Simulation summary

formula, method, remark, result, expt.
Pd(001) on an Al₂O₃(0001) (corundum structure) substrate, r²SCAN+rVV10, this method failed a lab check: a work of adhesion's change between two substrates, W_sep 1.40 J/m²; adhesion work (no more than twice the surface energy of the metal) 1.40 J/m²; contact angle 110 deg, "Pd on Al2O3 (α): work of adhesion = 1.52 J/m² ((0001) face, liquid metal, in vacuum, sessile drop contact angle)"
SrN₂O₆(110) (Pa3̄)/CdSe(112̄0) (P6₃mc), r²SCAN+rVV10, -, W_sep 0.284 J/m²; minimum interfacial distance 2.55 Å; dipole-induced potential shift at the interface -0.293 eV, -